At the HSE06 level, a sheet of InSbS4 in P2/m (2 layers) shows an electron affinity of 5.8 eV. According to r2SCAN, a two-dimensional crystal of WMoS4 has an electron affinity of 4.2 eV.